Simulation summary

At the DFT-r2SCAN level, NbO6SmSr2 (P21/c, No. 14) shows a vib. free energy (50 K) of 54 meV per atom, a vib. free energy (100 K) of 51 meV per atom, a vib. free energy (200 K) of 39 meV per atom, a vib. free energy (298 K) of 18 meV per atom, a vib. free energy (600 K) of -85 meV per atom and a vib. free energy (1000 K) of -278 meV per atom.

According to DFT-r2SCAN, AlBiCrO6 (P42nm, No. 102) has a vib. free energy (50 K) of 74 meV per atom, a vib. free energy (100 K) of 73 meV per atom, a vib. free energy (200 K) of 66 meV per atom, a vib. free energy (298 K) of 53 meV per atom, a vib. free energy (600 K) of -22 meV per atom and a vib. free energy (1000 K) of -176 meV per atom.

According to r²SCAN+rVV10, As2BaMgSr (Cmc21, No. 36) has a vib. free energy (50 K) of 25 meV per atom, a vib. free energy (100 K) of 20 meV per atom, a vib. free energy (200 K) of -4 meV per atom, a vib. free energy (298 K) of -38 meV per atom, a vib. free energy (600 K) of -188 meV per atom and a vib. free energy (1000 K) of -446 meV per atom.

At the r²SCAN+U level, nickel sulphate (NiSO4) (Pmn21, No. 31) shows a vib. free energy (50 K) of 93 meV per atom, a vib. free energy (100 K) of 92 meV per atom, a vib. free energy (200 K) of 85 meV per atom, a vib. free energy (298 K) of 72 meV per atom, a vib. free energy (600 K) of 1 meV per atom and a vib. free energy (1000 K) of -145 meV per atom.

According to DFT-r2SCAN, Ba2H3Br (P-3m1) has a vib. free energy (50 K) of 76 meV per atom, a vib. free energy (100 K) of 71 meV per atom, a vib. free energy (200 K) of 54 meV per atom, a vib. free energy (298 K) of 30 meV per atom, a vib. free energy (600 K) of -76 meV per atom and a vib. free energy (1000 K) of -270 meV per atom.

According to r²SCAN+rVV10, Bi3CuLa5 (P63/mcm, No. 193) has a vib. free energy (50 K) of 14 meV per atom, a vib. free energy (100 K) of 5 meV per atom, a vib. free energy (200 K) of -29 meV per atom, a vib. free energy (298 K) of -74 meV per atom, a vib. free energy (600 K) of -259 meV per atom and a vib. free energy (1000 K) of -564 meV per atom.

According to DFT-r2SCAN, NGO (NdGaO3) (Pnma, No. 62) has a vib. free energy (50 K) of 61 meV per atom, a vib. free energy (100 K) of 59 meV per atom, a vib. free energy (200 K) of 50 meV per atom, a vib. free energy (298 K) of 33 meV per atom, a vib. free energy (600 K) of -57 meV per atom and a vib. free energy (1000 K) of -233 meV per atom.

At the DFT-r2SCAN level, AgAsO4 (C2/c, No. 15) shows a vib. free energy (50 K) of 73 meV per atom, a vib. free energy (100 K) of 71 meV per atom, a vib. free energy (200 K) of 60 meV per atom, a vib. free energy (298 K) of 43 meV per atom, a vib. free energy (600 K) of -45 meV per atom and a vib. free energy (1000 K) of -216 meV per atom.

At the DFT-r2SCAN level, L12 Rh3Sc shows a vib. free energy (50 K) of 30 meV per atom, a vib. free energy (100 K) of 27 meV per atom, a vib. free energy (200 K) of 9 meV per atom, a vib. free energy (298 K) of -20 meV per atom, a vib. free energy (600 K) of -153 meV per atom and a vib. free energy (1000 K) of -388 meV per atom.

According to r²SCAN+rVV10, As3In5S3 (Pmm2, No. 25) has a vib. free energy (50 K) of 29 meV per atom, a vib. free energy (100 K) of 24 meV per atom, a vib. free energy (200 K) of 1 meV per atom, a vib. free energy (298 K) of -33 meV per atom, a vib. free energy (600 K) of -178 meV per atom and a vib. free energy (1000 K) of -430 meV per atom.

According to DFT-r2SCAN, As2CaGa2 (R-3m, No. 166) has a vib. free energy (50 K) of 30 meV per atom, a vib. free energy (100 K) of 26 meV per atom, a vib. free energy (200 K) of 6 meV per atom, a vib. free energy (298 K) of -24 meV per atom, a vib. free energy (600 K) of -160 meV per atom and a vib. free energy (1000 K) of -400 meV per atom.

At the r²SCAN+rVV10 level, MnOSe (Pnma, No. 62) shows a vib. free energy (50 K) of 52 meV per atom, a vib. free energy (100 K) of 50 meV per atom, a vib. free energy (200 K) of 38 meV per atom, a vib. free energy (298 K) of 18 meV per atom, a vib. free energy (600 K) of -84 meV per atom and a vib. free energy (1000 K) of -275 meV per atom.